crystal & space group & case & method & remark & ΔE_sub [eV] \\
\hline
K3Na2I5 & Immm & S substituting for I (next to 4 K and 2 Na), 1 in 15 & r2SCAN+D3(BJ)-ATM & doubtful: it includes the strain energy of another functional's geometry & 2.68 \\